Simulation summary

Mo$_2$S$_3$Te (space group #25), neutral Mo vacancy (site 4 of 4), calculated in a cell of 24 atoms by HSE06 hybrid DFT → calculated energy separation between the highest filled and lowest empty states 0.000 eV, max. atomic spin moment m$_s$ 0.468 μB
CdHg$_3$Zn$_4$Te$_8$ (space group #25), Al at the Hg position (site 2 of 2), 1 out of 6 by optB86b-vdW → calculated energy separation between the highest filled and lowest empty states 0.000 eV
WCl$_3$Br (space group #12) by evGW0@r2SCAN → calculated energy separation between the highest filled and lowest empty states 1.573 eV
SiGe (space group Pmm2), Mg substituting for Si (site 3 of 5), 1 in 16 by r2SCAN+rVV10 → calculated energy separation between the highest filled and lowest empty states 0.000 eV
hexagonal ZnIn$_2$S$_4$ (space group #164), As at the S position (site 1 of 4), 1 out of 24 by HSE06+D3(BJ) → calculated energy separation between the highest filled and lowest empty states 0.000 eV
Ca$_2$AlGeP (space group #11), Hg at the Al position, 25% Hg doping by vdW-DF3-opt1 → calculated energy separation between the highest filled and lowest empty states 0.000 eV
Sc$_3$GaAl$_4$N$_8$ (space group #8), Sr at the Sc position (site 1 of 3), 1 out of 6 by vdW-DF-cx → calculated energy separation between the highest filled and lowest empty states 0.557 eV
YAl$_3$C$_3$ (space group #194), Cd at the Al position (3-fold site), 1 out of 24 by DFT (PBEsol) → calculated energy separation between the highest filled and lowest empty states 0.000 eV
laitakarite (Bi$_4$Se$_3$), C at the Se position (3-fold site), 1 out of 12 by DFT-LDA → calculated energy separation between the highest filled and lowest empty states 0.000 eV
elpasolite Cs2NaSbCl6, neutral interstitial lithium atom, calculated in a cell of 30 atoms by AM05 → calculated energy separation between the highest filled and lowest empty states 0.748 eV
MgAl2O4 (space group Cmcm), Se substituting for Al, 1 in 12 by DFT (PBEsol) → calculated energy separation between the highest filled and lowest empty states 0.583 eV
PtSe2Br2, neutral Br vacancy in a sheet, 20-atom cell by DFT (PBEsol) → calculated energy separation between the highest filled and lowest empty states 0.000 eV
Bi4Si3O12 (space group I-43d), Co substituting for Bi, 1 in 8 by HISS → calculated energy separation between the highest filled and lowest empty states 3.048 eV, net spin magnetisation per cell 4 μB, max. atomic spin moment m$_s$ 3.077 μB
Li$_2$O (space group #62), Ir at the Li position (3-fold site), 12.5% Ir doping by r2SCAN meta-GGA → calculated energy separation between the highest filled and lowest empty states 0.000 eV
Hg$_5$Zn$_3$Te$_8$ (space group #1), Bi at the Te position (site 2 of 8), 1 out of 16 by HSE06 hybrid DFT → calculated energy separation between the highest filled and lowest empty states 0.000 eV
Pb$_3$Sn$_2$SSe$_4$ (space group #139), neutral Se on the Pb site (next to 6 Se), calculated in a cell of 30 atoms by r2SCAN meta-GGA → calculated energy separation between the highest filled and lowest empty states 0.000 eV
LiInI$_4$O$_{12}$, Ti at the I position (site 2 of 2) in a sheet, 1 out of 8 by HISS → calculated energy separation between the highest filled and lowest empty states 4.052 eV, net spin magnetisation per cell 1 μB, max. atomic spin moment m$_s$ 0.832 μB
C40 CrSi2 (space group P6222), Au substituting for Cr, 1 in 9 by PBEsol+SOC → calculated energy separation between the highest filled and lowest empty states 0.000 eV
MgHfPt$_2$Bi$_2$ (space group #43), neutral Hf self-interstitial, calculated in a cell of 24 atoms by HSE06 hybrid DFT → calculated energy separation between the highest filled and lowest empty states 0.000 eV
Cu$_2$ZnSnSe$_4$ (space group #121) by HSEsol → calculated energy separation between the highest filled and lowest empty states 0.694 eV
cubic BaZrO$_3$ (space group #221), P at the O position, 1 out of 24 by DSH → calculated energy separation between the highest filled and lowest empty states 2.187 eV, net spin magnetisation per cell 1 μB, max. atomic spin moment m$_s$ 0.344 μB
Ga$_4$NPAs$_2$ (space group #121), Pb at the Ga position, 1 out of 16 by r2SCAN+rVV10 → calculated energy separation between the highest filled and lowest empty states 0.000 eV
Al2TaNbO8 (space group C2), neutral Ta-on-Al antisite (site 1 of 2), 24-atom cell by DFT (PBEsol) → calculated energy separation between the highest filled and lowest empty states 0.000 eV
MnPt3O6 (space group Cmmm), neutral O interstitial, 30-atom cell by AM05 (remark: not the ground state; doubtful: the moment doesn't fit the electron count, so bands are partly filled on this k-mesh) → calculated energy separation between the highest filled and lowest empty states 0.000 eV